Simulation summary

amorphous InGaZnO4, reaction Zn-O + H2O → Zn-OH + H-O of one molecule with one Zn-O bond, at one 2.05 Å bond picked for a low transition state, with the attacked Zn bonded to 4 O, and the leaving O to 2 Ga and 2 Zn at angles of 99°, 113° and 126° to the bond, with the molecule beside it, before it reacts
functional: r2SCAN+rVV10
remark: a learned potential made the glass; other bonds change too
QTAIM charge of the attacked Zn center: 1.36 e
Bader effective charge of the departing O atom: -1.29 e
atoms-in-molecules (AIM) net charge of the molecule's oxygen: -1.34 e
Bader charge q(H) of the transferred atom: 0.66 e

amorphous-phase Zn₂SiO₄, reaction Zn-O + H2O → Zn-OH + H-O of one molecule with one Zn-O bond, at one 1.93 Å bond picked for a low transition state, with the attacked Zn bonded to 4 O, and the leaving O to 1 Si and 2 Zn at angles of 107° and 117° to the bond, with the molecule beside it, before it reacts
functional: r2SCAN+rVV10
remark: a learned potential made the glass; other bonds change too
QTAIM charge of the attacked Zn center: 1.31 e
Bader effective charge of the departing O atom: -1.48 e
atoms-in-molecules (AIM) net charge of the molecule's oxygen: -1.30 e
Bader charge q(H) of the transferred atom: 0.66 e